Computed values

Cs2K2ZnBi2 [R-3m, rhombohedral] was studied in HSE06, where its harmonic average of the effective mass of holes over crystal directions equals 1.203 mₑ.
Within WC, monoclinic In2Ge2O7 is found to have a calculated widest band gap in the vicinity of the Fermi level of 2.069 eV and a calculated occupied-unoccupied gap of 2.069 eV. As measured, it has a band gap of 4.43 eV.
An erbium dopant on a hafnium site in 1T-HfS2 (1 in 9) was studied in PET-OMat-S+D3(BJ) (machine-learned potential), where its substitutional energy equals 0.29 eV.
A phosphorus dopant on a sulfur site (site 1 of 3) in LiBa2AlS4 [P21/m, monoclinic] (1 in 16) was studied in r2SCAN, where its total spin moment per cell equals 1 μ_B and its highest spin moment of any atom equals 0.441 μ_B.
Within SCAN+rVV10, a (10-10) slab of La3Rh2In3 [P-62m, hexagonal] (19.8 Å film) is found to have a calculated VBM–CBM gap of 0.00 eV.
Within r2SCAN, a copper dopant on a nickel site (5-fold site) in Y2CoNi3As4 [C222, orthorhombic] (1 in 9) is found to have a substitutional energy of 0.87 eV.
Within optB88-vdW, Y4Rh3Bi8 [P-4m2, tetragonal] is found to have a density of electronic states g(E) within roughly 0.4 eV on either side of the Fermi level of 0.646 states/eV per atom.
A neutral vacant carbon site in YPt2B2C [I4/mmm, tetragonal] (30-atom cell, from the pure elements) was studied in HSE06 (remark: doubtful: it includes the strain energy of another functional's geometry), where its energy of formation equals 1.29 eV.
Neutral lithium at an interstitial site in ordered CdS0.5Se0.5 [Cm, monoclinic] (32-atom cell, from the pure elements) was studied in MACE-MPA-0 (machine-learned potential), where its energy of formation equals -0.67 eV.
Within r2SCAN, KRbTiBrCl5 [Imm2, orthorhombic] is found to have an E_form of -2.04 eV/atom.
A (10-11) slab of ilmenite-type MgGeO3 [R-3, rhombohedral] (8.2 Å film) was studied in TASK, where its ionisation energy equals 6.00 eV.
Within PET-OMat-S (machine-learned potential), a substitutional beryllium impurity in epsilon-Fe (1 in 36) (remark: doubtful: it relaxed to a cell whose proportions differ from the given one's by over 8%) is found to have a substitutional energy of 0.05 eV.
Within r2SCAN, a (010) slab of SrGaBi [Pnma, orthorhombic] (9.7 Å film) is found to have an electron affinity of 3.62 eV.
Al4NPAs2 [I-42m, tetragonal] was studied in PET-MAD-S 1.6 (machine-learned potential), where its elastic stiffness coefficient c44 equals 73.54 GPa, its highest Γ-point phonon frequency of the simulation cell equals 557.4 cm⁻¹, its Poisson's ratio (Voigt–Reuss–Hill average) equals 0.257, its HV (empirical estimate) equals 8.416 GPa, its polycrystalline longitudinal elastic wave velocity vl equals 7.062 km s⁻¹ and its polycrystalline shear wave velocity equals 4.041 km s⁻¹.
Within PBEsol, a (110) slab of ScInZnSe3 [Cmcm, orthorhombic] (11.2 Å film) is found to have an electron affinity of 3.79 eV.
RuFeP4 [P2/m] was studied in N12 (remark: doubtful: the gap is so narrow that the bands may be inverted), where its harmonic average of the effective mass of holes over crystal directions equals 0.373 mₑ.